Task: estimate the DFT-PBE result for Ga3AlN4 [Cm] (-3% biaxial strain in the (010) plane, other dimensions held).
Answer: nearest-neighbor distance averaged over all atoms 1.897 angstrom, shortest Al–neighbor distance in the first coordination shell 1.869 angstrom and first-shell Al bond distance (max.) 1.886 angstrom

Q: What does DFT-PBE give for BaAl4Si3 [P4/mmm] (on the lattice of BaMg4Si3)?
A: The nearest-neighbor distance averaged over all atoms is 2.758 angstrom and the mean distance between the aluminum site and the 11 closest atoms is 3.077 angstrom.

Q: What does DFT-r2SCAN give for PtNi2Al3 [Fmm2] (+2.4% uniaxial strain along [100], other dimensions held)?
A: The nearest-neighbor distance averaged over all atoms is 2.442 angstrom, the shortest Al–neighbor distance in the first coordination shell is 2.434 angstrom and the first-shell Al bond distance (max.) is 2.478 angstrom.

Task: estimate the DFT-PBEsol result for Sr2Cu2SiGe [Pmm2] (+2% biaxial strain in the (001) plane, other dimensions held).
Answer: nearest-neighbor distance averaged over all atoms 2.683 angstrom, shortest Sr–neighbor distance in the first coordination shell 3.286 angstrom and first-shell Sr bond distance (max.) 3.386 angstrom

Q: What does DFT (LDA) give for Ru2Co [C2/c] (on the lattice of Ru2Rh)?
A: The nearest-neighbor distance averaged over all atoms is 2.610 angstrom and the mean distance between the cobalt site and the 12 closest atoms is 2.645 angstrom.

Q: What does DFT-r2SCAN give for HfTi3N4 [Cmmm] (+0.75% shear strain between [100] and [010])?
A: The nearest-neighbor distance averaged over all atoms is 2.143 angstrom, the shortest Ti–neighbor distance in the first coordination shell is 2.127 angstrom and the first-shell Ti bond distance (max.) is 2.161 angstrom.

Task: estimate the DFT-PBEsol result for Ti4Ni4GeSi3 [Pm] (+6.75% shear strain between [010] and [001]).
Answer: nearest-neighbor distance averaged over all atoms 2.350 angstrom, shortest Ni–neighbor distance in the first coordination shell 2.235 angstrom and first-shell Ni bond distance (max.) 3.004 angstrom

Q: What does PBE+D3(BJ) give for NbMoSSe3 [P3m1] (+2% uniaxial strain along [1-100], other dimensions held)?
A: The nearest-neighbor distance averaged over all atoms is 2.522 angstrom, the shortest Se–neighbor distance in the first coordination shell is 2.546 angstrom and the first-shell Se bond distance (max.) is 2.586 angstrom.

Task: estimate the DFT-PBE result for BaSrTiRuO6 [P4mm] (-2.25% biaxial strain in the (110) plane, other dimensions held).
Answer: nearest-neighbor distance averaged over all atoms 2.103 angstrom, shortest O–neighbor distance in the first coordination shell 1.890 angstrom and first-shell O bond distance (max.) 2.021 angstrom

Q: What does DFT-r2SCAN give for Nb2CGe [P6_3/mmc] (on the lattice of Nb2CIn)?
A: The nearest-neighbor distance averaged over all atoms is 2.413 angstrom and the mean distance between the germanium site and the 12 closest atoms is 3.091 angstrom.

Q: What does DFT-PBE give for Ga5Sb3Bi2 [R3m] (on the lattice of In5Sb3Bi2)?
A: The nearest-neighbor distance averaged over all atoms is 2.884 angstrom and the mean distance between the gallium site and the 4 closest atoms is 2.912 angstrom.

Q: What does DFT-PBEsol give for AuPb4 [Ccce] (+4.5% shear strain between [100] and [001])?
A: The nearest-neighbor distance averaged over all atoms is 2.929 angstrom, the shortest Pb–neighbor distance in the first coordination shell is 2.910 angstrom and the first-shell Pb bond distance (max.) is 3.031 angstrom.